Calculated properties

Within HSE06, Al on N's site in wurtzite AlN (space group P63mc) (net spin 3 μB at charge +1 and 2 μB at charge 0) (remark: such values missed their lab check) is found to have an E_rel (q = +1, from the q = 0 geometry) of 0.80 eV, a HR factor, q = +1, starting at the q = 0 geometry of 17, an effective mode energy in charge state +1, one-dimensional +1/0 configuration coordinate of 38 meV, an E_rel (q = 0, from the q = +1 geometry) of 0.74 eV, a HR factor, q = 0, starting at the q = +1 geometry of 16 and an effective mode energy in charge state 0, one-dimensional +1/0 configuration coordinate of 38 meV. The Al knock-on in AlF3 (α-AlF3 structure, bonded to 6 F, 176-atom cell at 0 K, kicked along [1 -0.14 -0.86 -0.18], 22° from pointing at a bonded neighbour, on a line that passes 0.5 Å from the F atom 4.1 Å ahead, one trajectory after a recoil of 56.3 eV) was studied in r2SCAN molecular dynamics, where its time of maximum potential energy equals 78.7 fs, its PKA displacement magnitude Δr at maximum E_pot equals 3.94 Å, its d_min(Al–Al) reached in the cell equals 2.31 Å, its d_min(Al–F) reached in the cell equals 1.10 Å and its d_min(F–F) reached in the cell equals 1.31 Å. gaseous Ni(CO)3(CNMe) (name: tricarbonyl(methyl isocyanide)nickel) was studied in binary-encounter-Bethe (BEB) theory on G0W0 levels//ωB97X-D3(BJ) (remark: not checked against measurements), where its rate coefficient for ionization by electron impact (Maxwell–Boltzmann distribution, k_BT_e = 2 eV) equals 6.9e-16 m³/s, its rate coefficient for ionization by electron impact (Maxwell–Boltzmann distribution, k_BT_e = 3 eV) equals 4.1e-15 m³/s, its rate coefficient for ionization by electron impact (Maxwell–Boltzmann distribution, k_BT_e = 5 eV) equals 2.3e-14 m³/s and its rate coefficient for ionization by electron impact (Maxwell–Boltzmann distribution, k_BT_e = 10 eV) equals 1.2e-13 m³/s. Zn on Ga's site next to interstitial Li in β-Ga2O3 (space group C2/m) (charge +2, spin 1, on the Ga site with 4 O at a mean 1.84 Å, about Cs symmetry, nucleus: Ga with 4 O at 1.82 to 1.89 Å, 1.89 Å from the atom with the most spin, mean of 2 alike) was studied in DD-PBE0 on HSE06 geometries, where its ⁶⁹Ga quadrupole coupling constant equals 25.4 MHz and its Voronoi spin population of the atom equals -0.006 electrons. a short-circuited Ru(0001)/Hf0.5Zr0.5O2(111)/Ru(0001) capacitor with a polar Pca2_1 film (6 cation planes thick, ordered alloy, hcp Ru strained to fit the film, abrupt single-domain model, polarization counted from cubic fluorite, with Zn in place of all the outermost cations and 1 O removed for each outermost cation at its top interface, polarized away from the top interface, at the interface that the polarization points away from) was studied in r2SCAN+rVV10 (remark: not checked against measurements; the film reconstructed here), where its interfacial O–Ru contact density (O in the film, Ru in the electrode) equals 8.8 per nm², its smallest interatomic separation between film-side O and electrode-side Ru equals 2.05 Å, its avg. contact length, film O to electrode Ru equals 2.09 Å, its interfacial Zn–Ru contact density (Zn in the film, Ru in the electrode) equals 22.1 per nm², its smallest interatomic separation between film-side Zn and electrode-side Ru equals 2.57 Å and its avg. contact length, film Zn to electrode Ru equals 2.83 Å. A complex of a Cd atom occupying a Ga lattice site and a N vacancy defect (CdGa–VN) in GaN (in its lowest form at each charge) was studied in r2SCAN (remark: not checked against measurements), where its lowest principal value of the elastic dipole tensor for q = +2, EF = E_VBM (positive = expansive) equals 13.7 eV, its elastic dipole P_mid (intermediate eigenvalue, positive for outward expansion of the crystal), charge +2, EF = VBM equals 18.7 eV and its highest principal component of the elastic dipole tensor, P_max (charge state +2, Fermi level at the valence band maximum, positive for expansion of the host) equals 22.2 eV. Y migration by the vacancy mechanism in TaC (space group Fm-3m) (on Ta's site, paired with a vacancy of Ta) was studied in r2SCAN (remark: this method missed its lab check), where its activation energy of diffusion at a fixed vacancy concentration equals 5.37 eV. Within TASK on r2SCAN geometries, heavily doped Ge (Fd-3m) with V substituting for 0.781% of the host atoms (3.4×10²⁰ cm⁻³) (periodic array of neutral dopants, at the undoped r2SCAN lattice, no spin-orbit coupling, conduction band edge taken at L) (remark: not checked against measurements) is found to have a hole–dopant coupling strength (RMS matrix element × cell volume, Δk = 0.48 Å⁻¹, 0.28 eV from the VBM) of 65 eV Å³. Within DD-PBE0, substitutional F on the O site in amorphous In-Ga-O (In:Ga = 2:1) (at an O site originally bonded to Ga at 1.83 Å, In at 2.03 Å, In at 2.11 Å) (remark: a learned potential made the glass; not checked against measurements; one site in one model) is found to have a Fermi level, counted upwards from the conduction band minimum, at which the ion takes two electrons and parts into a neutral O vacancy and a distant ion (charge +1) of 0.51 eV. Within r2SCAN, V_N near the Al2O3/GaN(0001) interface (1.5 Å into the GaN from interface 1, the Ga face, (0001), of GaN against Al2O3) (remark: one site in one model; a metastable level in HSE06; the defect moves or rebonds away from this site; includes a wider rearrangement of the stack; the same calculation in HSE06 missed its lab check) is found to have a +3/+2 trap level above the GaN valence band edge of 1.79 eV. Random substitution of iridium by magnesium in Ir (space group No. 225) (5.8 per 100 lattice sites, atoms at rest, averaged over directions) was studied in r2SCAN + Kubo-Greenwood on PBEsol geometries (remark: spin-orbit coupling, which is left out, would probably raise it), where its ρ_res equals 24.9 micro-ohm cm and its residual electrical resistivity normalized by defect concentration equals 4.3 μΩ cm per % of sites. the elementary step cyclo[C(CH3)(O)CHCHCHCH]* → cyclo[C(CH3)(O)CHCCHCH]* + H* on the Rh(100) surface was studied in r2SCAN+rVV10//rev-vdW-DF2 (remark: not checked against measurements), where its ΔrE for separately adsorbed species equals 0.39 eV. Within r2SCAN on HSE06 geometries, a complex of a Ga atom occupying a Hf lattice site and a Ti atom occupying a Hf lattice site (GaHf–TiHf) in HfZrO4 (space group No. 7) (polar orthorhombic phase, Hf and Zr in alternate (001) planes, charge 0, spin 1/2, about C1 symmetry, nucleus: Zr with 7 O at 2.03 to 2.25 Å, 2.18 Å from the atom with the most spin) (remark: not checked against measurements; a lower, rearranged state exists) is found to have a quadrupolar coupling constant of ⁹¹Zr of -23.5 MHz. the vapor-phase ligand metathesis of Ti(CH3)Cl3 with SiH2I2 giving TiCl3I and SiH2ICH3 was studied in ωB97X-D3(BJ), where its distance between the newly bonded Ti and I atoms in the first product equals 2.50 Å, its Ti-I Mayer BO (bond formed, product 1) equals 1.30 and its Hirshfeld charge of Ti in the first product equals 0.36 e. Within CCSD(T)//ωB97X-D3(BJ), the protonolysis reaction Al(CH3)2Cl + (CH3)3CNH2 → Al((CH3)3CNH)(CH3)2 + HCl in the gas phase is found to have an enthalpy change of the reaction at 298 K of 72.7 kJ/mol. an extra He atom in amorphous MoN (in one cell, at the most stable site, with nearby atoms N 2.13, N 2.22, N 2.23, Mo 2.28, N 2.28, Mo 2.68, Mo 2.73, Mo 2.85, Mo 2.88 Å away) was studied in r2SCAN (remark: a learned potential made the glass), where its QTAIM charge on He equals -0.06 e, its partial atomic volume Ω_He (rough estimate) equals 2.5 Å3 and its maximum host-atom displacement (N atom) equals 0.10 Å.